Calculated properties

formula; symmetry; functional; remark; result
CuGaSn; Fmmm, No. 69; BEEF-vdW; -; electronic DOS in a window of about ±0.2 eV centered on the Fermi energy 0.396 states/eV per atom
Ti3Rh; Fm-3m, No. 225; LAK; "not the ground state; doubtful: the cells may be in different spin or electronic states, so their differences needn't come from the stated change"; "electronic DOS in a window of about ±0.2 eV centered on the Fermi energy 0.535 states/eV per atom; ⟨vF⟩ 2.165 10⁵ m/s"